Formula	Symmetry	System	Functional	Density of states within about 0.2 eV of the Fermi energy [states/eV per atom]
NbReSi	P-62m	(10-10) surface, 11.8 Å film	DFT-PBEsol	0.514